Simulation summary

PbTi2O6 in C2/m
functional: DFT-r2SCAN
energy separation between the two highest valence bands: 0.07 eV

CdSe in P6_3/m
functional: r²SCAN+rVV10
energy separation between the two highest valence bands: 0.12 eV

AgCoO3 in P-1
functional: r²SCAN+U
energy separation between the two highest valence bands: 0.20 eV

Rb3Pr3P4S16 in P-1
functional: r²SCAN+rVV10
energy separation between the two highest valence bands: 0.02 eV

RbPb2YCl8 in P2/m
functional: r²SCAN+rVV10
energy separation between the two highest valence bands: 0.11 eV

K2PdTe2 in Immm
functional: r²SCAN+rVV10
energy separation between the two highest valence bands: 0.14 eV

Rb2Ag2ZrSe4 in C222
functional: r²SCAN+rVV10
energy separation between the two highest valence bands: 0.22 eV

Cs2Sb2B2O7 in P-3m1
functional: DFT-r2SCAN
energy separation between the two highest valence bands: 0.01 eV

AlNbO4 in C2/m
functional: DFT-r2SCAN
energy separation between the two highest valence bands: 0.08 eV

CsRb2KCl4 in P2/m
functional: r²SCAN+rVV10
energy separation between the two highest valence bands: 0.00 eV

C19H13N5O2 in Cc
functional: r²SCAN+rVV10
energy separation between the two highest valence bands: 0.00 eV

KYHgSe3 in Cmcm
functional: r²SCAN+rVV10
energy separation between the two highest valence bands: 0.02 eV